PET-OMat-S (machine-learned potential) run on Ba2PbHf3O9 [P4/mmm], +0.75% biaxial strain in the (110) plane finished: volume = 14.8 Å³/atom
PET-OMat-S (machine-learned potential) run on WC-type NbN [P-6m2] (remark: without LO-TO splitting) finished: highest zone-center phonon frequency = 532 cm-1